surface-fluorinated (-111)-oriented monoclinic HfO2 (fluorine areal density 18.3 nm⁻²), surface Hf atom (bonded to 3 O and 4 F, and to N of the adsorbate; 2.2 Å below the adsorbate-free surface's top heavy atom) beside intact adsorbed benzotriazole, adsorbed at a surface density of 0.76 × 10¹⁴ per cm² / HSE06 ΔSCF on r2SCAN+rVV10 geometries (remark: its lab check passed, but had no case like this; the surface is metastable, as it has a lower form; its calibration, in a metal, may not carry over; a bond of the surface opens; less sure for a transition metal in a compound) / core-level Hf 4f7/2 binding energy (from the vacuum level of the adsorbate-free surface, calibrated to one measured line) 24.64 eV